When Ag7AuGa2Sb (space group Cm) is calculated with LDA, the formation energy is 0.0 eV/atom. When the (1 1 0) Mn2CoZn surface (space group P4mm) (6.0 Å film) is calculated with v2-sregTM, the work function is 4.9 eV. When the (11-20) Au3Sb2 surface (space group P-3m1) (9.9 Å film) is calculated with HSE06, the calculated band gap is 0.0 eV. We ran mBEEF on a neutral Ti vacancy in Ca2TiIr3 (space group P63/mmc) (36-atom cell) and found that its density of states within about 0.4 eV of the Fermi level is 0.673 states/eV per atom. When the (1 0 1) Fe4CoSi surface (space group P4/mmm) (10.6 Å film) is calculated with r2SCAN, the calculated band gap is 0.0 eV. We ran MACE-MPA-0 (machine-learned potential) on Mg5Au4Ge (space group P4/mmm) and found that its lowest optical phonon at the zone centre (negative if imaginary) is 32.49 cm⁻¹. When the (1 0 0) PdNiGeSi surface (space group Pmn21) (10.0 Å film) is calculated with PBEsol, the work function is 4.7 eV. When a neutral O interstitial in ScCoPdZn (space group F-43m) (32-atom cell) is calculated with PBEsol, the density of states within about 0.4 eV of the Fermi level is 0.498 states/eV per atom.